Formula & Symmetry & Case & Theory & High-frequency dielectric constant ε$_{∞}$ in the independent-particle approximation \\
\hline
hexagonal CsCuSe & P6$_{3}$/mmc & gap: HSE06, wavelength: 589, thickness: 500 & r2SCAN with independent particles and HSE06's gap & 5.78 \\